DFT results

Cr5VS8 [F-43m, cubic], transition: Curie; r2SCAN linear response; θCW (linear response): 735 K; magnon band width W_mag (linear-response method): 229 meV; Dsw (linear response): 330 meV Å²